DFT results

formula, system, functional, remark, ground-state-site segregation energy from an interstitial site in bulk CoSi (negative if energetically favourable) [eV]
interstitial C at the coincidence interface of B20 CoSi(001) with TiN(001), "area per solute 0.77 nm², supercell with 4:9 surface cells, rotation angle 0°, in-plane strains in TiN of -2.4% and -2.4%", GGA-PBEsol, "not checked against measurements; an idealized interface, with no sites tried inside the TiN; the interface was relaxed in a higher electronic state", -3.10